Calculated properties

1. Cd17Ba2 [R-3m]: r2SCAN, with independent particles thin-film extinction coefficient (k) at λ = 248 nm 2.06, n (film, λ = 248 nm) 0.52
2. Sn3Te4 [R-3m]: r2SCAN, with independent particles thin-film extinction coefficient (k) at λ = 248 nm 2.02, n (film, λ = 248 nm) 0.99
3. Al12W [Im-3]: r2SCAN, with independent particles thin-film extinction coefficient (k) at λ = 248 nm 3.22, n (film, λ = 248 nm) 1.05
4. Ir: r2SCAN, with independent particles thin-film extinction coefficient (k) at λ = 248 nm 3.42, n (film, λ = 248 nm) 1.07
5. V7Ge [Im-3m]: r2SCAN, with independent particles thin-film extinction coefficient (k) at λ = 248 nm 3.20, n (film, λ = 248 nm) 1.83
6. Ti2CuIn [I4/mmm]: r2SCAN, with independent particles thin-film extinction coefficient (k) at λ = 248 nm 2.37, n (film, λ = 248 nm) 2.14
7. Mn2FeSn3 [Cmmm]: r2SCAN, with independent particles thin-film extinction coefficient (k) at λ = 248 nm 2.52, n (film, λ = 248 nm) 1.83
8. Ti3InO [Cmcm]: r2SCAN, with independent particles thin-film extinction coefficient (k) at λ = 248 nm 2.12, n (film, λ = 248 nm) 1.87
9. orthorhombic V2Mn3O8: r2SCAN with the gap of HSE06, with independent particles thin-film extinction coefficient (k) at λ = 248 nm 1.13, n (film, λ = 248 nm) 2.08
10. orthorhombic perovskite NbSrO3: r2SCAN, with independent particles thin-film extinction coefficient (k) at λ = 248 nm 0.33, n (film, λ = 248 nm) 2.62
11. YSbTe [P4/nmm]: r2SCAN+rVV10, with independent particles thin-film extinction coefficient (k) at λ = 248 nm 2.74, n (film, λ = 248 nm) 2.35
12. TaPbSe2 [P-6m2]: r2SCAN, with independent particles thin-film extinction coefficient (k) at λ = 248 nm 2.58, n (film, λ = 248 nm) 2.39